Computed values

With HSE, we obtain for RbSrBr3 (Pnma, #62) a calculated smallest direct gap of 5.82 eV.
Calculations on Sr2FeTiO6 (R-3m) with r²SCAN yield a calculated smallest direct gap of 0.84 eV.